Calculations on BaMg3Te4 (P63/mmc) with r2SCAN yield a formation energy of -1.20 eV/atom. Calculations on In5AlP6 (P3m1) with r2SCAN (remark: doubtful: two programs disagree under PBEsol) yield a formation energy of -0.41 eV/atom. With LDA, we obtain for In2AlAs3 (Cm, monoclinic) (remark: doubtful: it includes the strain energy of another functional's geometry) a formation energy of -0.08 eV/atom. Calculations on KTlH2I4 (I422, tetragonal) with PBEsol yield a formation energy of -0.69 eV/atom. Calculations on KNa2Sb (R3m) with r2SCAN yield a formation energy of -0.52 eV/atom. Calculations on CdSnO3 (Cmcm, orthorhombic) with SevenNet-0 (machine-learned potential) yield a formation energy of -1.40 eV/atom. Calculations on MnCrB2 (Amm2) with HSE06 yield a formation energy of -0.12 eV/atom. Calculations on CaPdRuSiGe (C222_1, orthorhombic) with PET-OMat-S (machine-learned potential) yield a formation energy of -0.69 eV/atom. Calculations on ZnCd2HgS3Se (Pm, monoclinic) with r²SCAN+SOC yield a formation energy of -0.68 eV/atom. With PBEsol, we obtain for BaIn2 (P6/mmm, hexagonal) a formation energy of -0.45 eV/atom. Calculations on KTlS2 (I4/mcm) with PET-OMAD-S (machine-learned potential) yield a formation energy of -0.64 eV/atom. With HSE06, we obtain for LiAgO2 (C2/m, monoclinic) a formation energy of -0.66 eV/atom. With HSE06, we obtain for La2ScSnN (P4/mmm, tetragonal) (remark: doubtful: it includes the strain energy of another functional's geometry) a formation energy of -1.08 eV/atom. With AM05, we obtain for In4Co (I4/mmm, tetragonal) (remark: doubtful: it includes the strain energy of another functional's geometry) a formation energy of 0.11 eV/atom. Calculations on Au2SnBi2 (P2_1/m, monoclinic) with HSE06 yield a formation energy of 0.02 eV/atom. Calculations on V3Cu5 (Amm2) with PET-OMat-S (machine-learned potential) yield a formation energy of 0.18 eV/atom. With HSE06, we obtain for MnRuPtAl (F-43m, cubic) a formation energy of -0.80 eV/atom. With PET-OMat-S (machine-learned potential), we obtain for Mg3PtAl3Si2 (P-62m) a formation energy of -0.40 eV/atom. With r2SCAN, we obtain for Sn5Si (P-62m, hexagonal) a formation energy of 0.41 eV/atom. With r²SCAN-L, we obtain for Pt4NiAu (P4/mmm, tetragonal) a formation energy of -0.02 eV/atom. With MS-B86bl, we obtain for Cs2InBiI6 (R-3, rhombohedral) a formation energy of -0.96 eV/atom. Calculations on Zr2CuH2 (I4/mmm, tetragonal) with PBEsol yield a formation energy of -0.42 eV/atom. Calculations on SrLiAuGeS2Se2 (P1) with HSE06 yield a formation energy of -1.01 eV/atom. In the lab, BeS (F-43m) shows a formation enthalpy of -55.8 kcal/mol, or -1.21 eV/atom (298 K). With HSE06+D3(BJ), we obtain for wurtzite BeS (P63mc) (remark: doubtful: it includes the strain energy of another functional's geometry) a formation energy of -1.26 eV/atom. With PBEsol, we obtain for Mg2CdZnTe3Se (Pmm2, orthorhombic) a formation energy of -0.66 eV/atom. Calculations on Lu2MoO6 (I-42m, tetragonal) with r²SCAN+rVV10 yield a formation energy of -3.15 eV/atom. With rVV10, we obtain for InBiS3 (C2/m, monoclinic) a formation energy of -0.52 eV/atom. Calculations on Pt3Sn2Pb (R32, rhombohedral) with r2SCAN yield a formation energy of -0.51 eV/atom. With optB88-vdW, we obtain for Co5Si (Cmmm) (remark: doubtful: it includes the strain energy of another functional's geometry) a formation energy of -0.12 eV/atom. Calculations on HfMoVN3 (Imm2, orthorhombic) with PBEsol yield a formation energy of -1.09 eV/atom. Calculations on TaNbMo6 (P4/mmm, tetragonal) with PET-OMat-S (machine-learned potential) yield a formation energy of -0.09 eV/atom. Calculations on IrRe3 (Pm-3m, cubic) with WC yield a formation energy of -0.10 eV/atom.